DFT results

We ran r2SCAN+rVV10 on the reaction O-H* + O-Ta(NtBu)(NMe2)2* → (O)2Ta(NtBu)(NMe2)* + HNMe2 (later ligand exchange; following O-H* + Ta(NtBu)(NMe2)3 → O-Ta(NtBu)(NMe2)2* + HNMe2; the grafted Ta is bonded to one O of the surface) on non-crystalline SiO2 bearing 4.1 surface OH groups per nm² (simulation cell of area 1.45 nm²) (remark: one patch of a glass that a learned potential made; charges from the smooth valence density) and found that its Bader charge of the reacting O atom at the transition state is -1.54 e, its Bader charge of the reacting H atom at the transition state is 0.59 e, its Bader charge of the reacting Ta atom at the transition state is 2.45 e and its Bader charge of the reacting N atom at the transition state is -1.31 e.